Calculated properties

Calculations on amorphous Ga0.8Si0.2O1.37N0.15 in contact with GaN with r²SCAN with hybrid band edges (remark: a learned potential made the glass) yield a ΔEv (GaN relative to Ga0.8Si0.2O1.37N0.15) of 0.704 eV.
With r²SCAN+rVV10, we obtain for Cr(110) on Ta-ended Ta2B(001) (CuAl2 structure) an interface distance d_int of 2.40 Å.
With r²SCAN+rVV10 with HSE06 band edges, we obtain for Au(111)/β-NaFeO2-type MgSiN2(010) an electron injection barrier of 3.36 eV.
Calculations on 1L SnS supported on Cd(0001) with r²SCAN+rVV10 yield an unrelaxed separation energy per unit area of 0.504 J/m2, a vertical distance between the monolayer and the surface of 3.18 Å, a WF of the contact of 3.931 eV and an E_vac(with sheet) − E_vac(without sheet) of -0.080 eV.